Calculated properties

| formula | symmetry | theory | remark | formation energy [eV per atom] |
|---|---|---|---|---|
| SrCd2As2 | P-3m1 | WC | doubtful: it includes the strain energy of another functional's geometry | -0.62 |
| Sn2SiGe2 | R3m | hybrid DFT (HSE06) | doubtful: it includes the strain energy of another functional's geometry | 0.12 |
| In5P2Bi2Sb | C2 | GAM | - | 0.04 |
| hafnium titanium nitride HfTiN2 | Pmmn | DFT (r2SCAN) | - | -1.97 |
| N2Se3O | Cc | SOGGA11 | doubtful: it includes the strain energy of another functional's geometry | 0.74 |
| La4N2O3 | C2/m | hybrid DFT (HSE06) | - | -2.54 |
| Bi2Sc4SeS | I-4m2 | DFT (PBEsol) | - | -1.19 |
| In3Al2Sb5 | C2/m | DFT (r2SCAN) | - | -0.01 |
| magnesium cadmium mercury telluride MgCd2Hg2Te5 | C2/m | DFT-LDA | doubtful: it includes the strain energy of another functional's geometry | -0.27 |
| Ga2AlN2P | Imm2 | DFT (r2SCAN) | - | -0.65 |
| Ti2Rh3 intermetallic | Immm | PET-MAD-S 1.6 (machine-learned potential) | - | -0.80 |
| Ru3Ir2NiAl2 intermetallic | P4/mmm | vdW-DF2 | doubtful: it includes the strain energy of another functional's geometry | -0.17 |